Computed values

When a substitutional S impurity at the O site (S_O) (site 2 of 2) in orthorhombic MgSeO3 (Pnma) (1 in 24) is calculated with DD-r2SCANH, the computed widest gap near the Fermi level is 5.911 eV and the computed gap between filled and empty levels is 5.911 eV.

We ran WC on the (100) surface of Ba2CrO3F (P4/nmm) (9.8 Å film) and found that its net magnetic moment is 0.43 μB/atom.

We ran TM on the triclinic Ta3W2Mo2 (100) surface (P-1) (8.1 Å film) (remark: doubtful: it includes the strain energy of another functional's geometry) and found that its surface energy is 3.63 J/m2.

When Bi substituting for Zn (site 2 of 2) in Mg5Zn3Se8 (Cmm2) (1 in 6) is calculated with revTPSS, the computed widest gap near the Fermi level is 0.943 eV and the computed gap between filled and empty levels is 0.263 eV.

We ran DFT-LDA on orthorhombic Ba3Rh3CuIr2Sn6 (F222) (remark: doubtful: it includes the strain energy of another functional's geometry) and found that its energy of mixing from BaRhIrSn2 and BaRhCuSn2 in the I-4m2 structure is -2.390 meV/atom.

When a substitutional Te impurity at the S site (Te_S) (site 2 of 3) in monoclinic PdNb2S6 (C2/m) (1 in 18) is calculated with r2SCAN+D3(BJ), the density of states within about 0.4 eV of the Fermi level is 0.144 states/eV per atom.

When the neutral H interstitial (H_i) in hexagonal PtNi6Ge (P-6m2) (24-atom cell) is calculated with DFT (r2SCAN), the density of states within about 0.4 eV of the Fermi level is 1.086 states/eV per atom, the spin polarisation near the Fermi level is -45.51 % and the largest spin moment on one atom is 0.472 μB.

We ran r2SCAN+rVV10 on a neutral O-site vacancy (V_O) (next to 3 Cr and 1 Mn) in rhombohedral Mn2Cr3FeO8 (R-3m) (28-atom cell) and found that its net spin moment of the cell is 8 μB and its largest spin moment on one atom is 4.144 μB.

We ran BEEF-vdW on an isolated sheet of orthorhombic OsOCl2 (Immm) (1 layer) and found that its computed band gap is 0.00 eV.

When rhombohedral Zr4Co7Ge3Si3 (R3m) is calculated with BEEF-vdW, the density of states within about 0.4 eV of the Fermi level is 0.540 states/eV per atom.

We ran DFT (PBEsol) on the monoclinic NaAsS2 (100) surface (C2/c) (13.2 Å film) and found that its electron affinity is 3.77 eV.

When a thin film exposing the (0001) face of Cu2Sn3 (about 13 Å thick, with Sb for the outermost Sn) is calculated with DFT-LDA (remark: doubtful), the work function is 4.91 eV.

We ran DFT (PBEsol) on the rhombohedral RuPt (10-11) surface (R-3m) (7.0 Å film) and found that its surface energy is 2.55 J/m2.

When a substitutional As impurity at the Be site (As_Be) in tetragonal BeO (P42/mnm) (1 in 16) is calculated with DFT (PBEsol), the computed gap between filled and empty levels is 0.706 eV.

We ran hybrid DFT (HSE06) on the (10-10) surface of MgYRh (P-62m) (6.3 Å film) and found that its work function is 3.19 eV.

We ran DFT (r2SCAN) on CsRb4Br5 (Immm) and found that its formation energy is -2.09 eV/atom.

When the monoclinic SnSe3 (100) surface (P21/m) (5.6 Å film) is calculated with DFT-LDA, the electron affinity is 4.53 eV.

We ran DFT (PBEsol) on Hf2ZrSiC4 (P3m1) and found that its elastic constant C13 is 129.6 GPa, its elastic constant C33 is 215.0 GPa, its elastic constant C44 is 45.97 GPa, its Poisson's ratio (Hill average) is 0.359, its longitudinal speed of sound in a polycrystal is 5.523 km/s and its transverse speed of sound in a polycrystal is 2.590 km/s.

We ran r2SCAN+rVV10 on Sr4MnRe3Si4 (I-42m) (remark: not the ground state) and found that its net magnetic moment is 0.43 μB/atom.

We ran DFT (PBEsol) on Y substituting for U in UAsSb (P4/nmm) (1 in 8) and found that its density of states within about 0.4 eV of the Fermi level is 1.712 states/eV per atom, its spin polarisation near the Fermi level is 11.43 %, its net spin moment of the cell is 2.01 μB and its largest spin moment on one atom is 1.587 μB.

When tetragonal Ti2Al3 (P4/m) is calculated with PET-OMat-S (machine-learned potential) (remark: without LO-TO splitting), the highest zone-center phonon frequency is 333 cm-1.

We ran DFT-LDA on the (100) surface of IrRh3 (I4/mmm) (9.5 Å film) (remark: doubtful: it includes the strain energy of another functional's geometry) and found that its surface energy is 3.16 J/m2.

We ran DFT-LDA on Be2Zn2CdSSe4 (Imm2) and found that its hole mass (harmonic mean over directions) is 0.672 m_e.

When a substitutional Hf impurity at the Ta site (Hf_Ta) (8-fold site) in monoclinic Ta2NbW4 (Cm) (1 in 8) is calculated with MS-B86bl (remark: doubtful: it includes the strain energy of another functional's geometry), the substitution energy is 0.66 eV.